DFT results

- the transition state of the gas-phase insertion WH2Cp2 + SiCl2 → WH(SiHCl2)Cp2, singlet path: ωB97X-D3(BJ) imaginary frequency magnitude 503 cm^-1, sum of Hirshfeld atomic charges Σq over the fragment from reactant 1 0.38 e